Simulation summary

## K2PdCl2F2 [No. 65]
DFT-r2SCAN results
formation enthalpy: -2.00 eV/atom

## GaTeBr [No. 58]
r²SCAN+rVV10 results
formation enthalpy: -0.67 eV/atom

## Na2AuAs [Cmcm]
DFT-PBE results
formation enthalpy: -0.50 eV/atom

## Ca4PdO6 [No. 167]
DFT-r2SCAN results
formation enthalpy: -2.54 eV/atom

## Hg2CoPt3Se6 [P-3m1]
DFT-r2SCAN results
formation enthalpy: -0.38 eV/atom

## MgHgF4 [No. 65]
DFT-HSE06 results
formation enthalpy: -2.54 eV/atom

## RhAsSe [No. 198]
DFT-r2SCAN results
formation enthalpy: -0.66 eV/atom

## SbI3 [Pnma]
r²SCAN+rVV10 results
formation enthalpy: -0.33 eV/atom
experiment: SbI3 (R-3): formation enthalpy -24 kcal/mol, or -0.26 eV/atom (298 K)

## CsAu [P63/mmc]
DFT-r2SCAN results
formation enthalpy: -0.31 eV/atom

## KNaAg3F5 [No. 107]
r²SCAN+U results
formation enthalpy: -1.84 eV/atom

## MnGa2Se4 [I-4]
r²SCAN+rVV10 results
formation enthalpy: -0.77 eV/atom

## Rb3Sb7 [No. 148]
r²SCAN+rVV10 results
formation enthalpy: -0.32 eV/atom